Simulation summary

Within r2SCAN, HfZr3Se2S6 (C2, monoclinic) (remark: doubtful: the cell and its end members may not have kept one structure) is found to have an energy of mixing from HfZr3S8 and HfZr3Se8 in the C222 structure of 12.81 meV/atom.